Calculated properties

compound & system & functional & remark & result \\
\hline
In-site Al with added H close to the a-Al$_2$O$_3$/a-In$_3$GaZn$_2$O$_8$ interface & 2.3 Å from interface 1 on the amorphous In$_3$GaZn$_2$O$_8$ side & HSE06 & one site in one model; shallow levels aren't counted & stable charge across the gap of amorphous In3GaZn2O8 1 e \\
substitutional fluorine impurity (F_O) in an amorphous oxide of Ga and Zn in the atomic ratio 1:2 & q = +1, fluoride, d(F–Ga) = 1.91 Å, d(F–Zn) = 2.14 Å & r²SCAN & a learned potential made the glass & highest harmonic wavenumber of the defect's atoms, with the host held 393 cm-1; Bader charge of that F -0.79 e \\
a-SiCN:H (21 at.% H, Si$_{46}$N$_{32}$C$_{26}$H$_{28}$) & one H2 molecule, static geometry at the minimum-energy site of one simulation cell, centre 2.6 Å from the closest atom of the guest-free glass, closest contact H···H = 2.51 Å & r²SCAN+rVV10 & the glass is a bond-switching model; for the intact gas, which may also react with the glass & Bader charge of the molecule -0.01 e; bond length in the molecule 0.750 Å; largest displacement of an atom of the glass 0.01 Å; strain energy of the glass 0.00 eV \\
a-In–Ga–Zn–O with cation ratio In:Ga:Zn = 5:1:3 & O atom (bonded to 2 In and 1 Ga; 3.44 Å from the defect) at an O vacancy holding one H (charge +1; as H on metal; the missing O was bonded to 1 Ga and 2 Zn; nearest metals Ga at 1.9 Å, Zn at 2.0 Å, Zn at 2.3 Å, In at 3.0 Å and Ga at 3.4 Å) & r²SCAN & such values missed their lab check; a learned potential made the glass; the sign means little, as η is near 1 & quadrupole coupling C_Q of ¹⁷O -4.51 MHz; field-gradient asymmetry η 0.90 \\
1.0×10²¹ cm⁻³ Sb-doped SiC (polytype 4H, P63mc, C-site dopant fraction 2.08%) & uncharged dopants in a regular array, each on a hexagonal site next to 4 silicon atoms, r2SCAN lattice as before doping, 3m symmetry at the dopant, SOC ignored & TASK on r²SCAN geometries & not checked against measurements; another form is close in energy, and other methods may prefer it & number of free electrons per dopant 1 \\
surface reaction cyclo[CH(CH$_2$CH$_3$)CH$_2$CH$_2$CH$_2$CH$_2$](ads) → cyclo[C(CH$_2$CH$_3$)CH$_2$CH$_2$CH$_2$CH$_2$](ads) + H(ads) on Rh(211) & - & r²SCAN+rVV10//rev-vdW-DF2 & the same calculation in rev-vdW-DF2 missed its lab check; the slab's lower magnetic state isn't used & activation barrier from the adsorbed reactant 0.41 eV; energy of the transition state relative to the gas-phase reactant -0.81 eV \\
the gas-phase dissociative ionization e⁻ + MoO2ClBr → MoOClBr + O⁺ + 2 e⁻ & - & B2GP-PLYP-D3(BJ)//ωB97X-D3(BJ) & not checked against measurements & thermochemical threshold energy at 0 K 20.06 eV \\
monoclinic HfO$_2$ & $\mathrm{Ni_{Hf}}$ center, net magnetization 1 μB (q = -1), 2 μB (q = -2) & r²SCAN & the spin is unsure; the host also self-traps holes; such barriers missed their lab check, and real ones can be far lower & Marcus capture barrier (hole capture at charge -2) 0.01 eV \\
a-In–Ga–Zn–O with cation ratio In:Ga:Zn = 3:1:1 & O atom (bonded to 3 In and 1 Zn; 2.86 Å from the defect) at an O vacancy (charge +2; the missing O was bonded to 3 In and 1 Ga; nearest metals Ga at 2.1 Å, In at 2.5 Å, In at 2.5 Å, In at 2.7 Å and In at 3.3 Å) & LAK on r²SCAN geometries & such values missed their lab check; a learned potential made the glass & quadrupole coupling C_Q of ¹⁷O 1.94 MHz \\
yttrium-doped wurtzite GaN (16.7% of cation sites) & (0001)-oriented film at +1% biaxial strain, single Ga$_{40}$Y$_8$N$_{48}$ special quasirandom structure & LDA & not checked against measurements & lattice constant a 3.290 Å; lattice constant c 5.160 Å \\
gas-phase reaction between MoF$_6$ and SiCl$_2$ yielding the insertion product Mo(SiCl$_2$F)F$_5$ & - & r²SCAN-D4//ωB97X-D3(BJ) & the same calculation in ωB97M-V missed its lab check on transition metals' reaction enthalpies; a species has a lower, rearranged form & reaction enthalpy at 298 K -175.0 kJ/mol \\
the reaction (Cp)* → CHCHCHCHCH* on Ru(0001) & - & harmonic transition-state theory on optB88-vdW//rev-vdW-DF2 & the same calculation in rev-vdW-DF2 missed its lab check on barriers & log10 of the forward rate constant in s⁻¹ (200 °C) 3.0; log10 of the forward rate constant in s⁻¹ (300 °C) 4.7; log10 of the forward rate constant in s⁻¹ (400 °C) 5.9; log10 of the backward rate constant in s⁻¹ (300 °C) 4.8 \\